r2SCAN+rVV10 gives rhombohedral DyMg₂Cr₃S₈ (R3̄m, #166) a volume of 20.0 Å^3/atom.